Calculated properties

Q: What does r2SCAN meta-GGA give for cleavage through a sheet of Bi on Rh sites in the (111) plane of Rh in Fm-3m (4.0 Bi per nm² or 1 per 4 primitive cells of the plane, neutral cell, cut between atomic planes 2.19 Å apart) (remark: this method missed its lab check)?
A: The change in the relaxed work of separation per Bi atom (its segregation energy from the crystal to the new surface, negative if it embrittles) is -2.42 eV and the relative change in the relaxed work of separation (from the pure crystal's) is -34.2 %.